crystal & symmetry & theory & bulk modulus [GPa] \\
\hline
Nb$_6$W & C2/m, no. 12 & PET-OMAD-S (machine-learned potential) & 163 \\